Within LAK on r²SCAN geometries, a Ga atom (neighbours O at 1.80 and 1.85 Å; H at 1.68 Å; nearest metal Zn at 2.77 Å; 1.66 Å from the defect) with the most spin in its sphere at an O vacancy holding one H (charge 0; as H on metal; the missing O was bonded to 2 In and 1 Ga; nearest metals Ga at 1.7 Å, In at 2.0 Å, In at 2.4 Å, Ga at 3.3 Å and Zn at 3.4 Å) in a-InGaZnO₄ obtained at a quenching rate of 3 K ps⁻¹ (remark: a learned potential made the glass; it may ionize in a larger cell; this form is never the stable one in HSE06) is found to have a s-projected atomic spin population (PAW sphere) of 0.110 electrons, a p-projected spin density integrated over the atomic PAW sphere of 0.109 electrons and a local d spin magnetization in the PAW sphere of 0.008 electrons.